Simulation summary

We ran r2SCAN+rVV10 on a (121) slab of strontium thiogallate (SrGa<sub>2</sub>S<sub>4</sub>) in No. 70 and found that its γ<sub>surf</sub> is 0.61 J m-2.

We ran r²SCAN on a (110) slab of As<sub>6</sub>Ir<sub>7</sub>Sc<sub>4</sub> in No. 229 and found that its γ<sub>surf</sub> is 1.31 J m-2.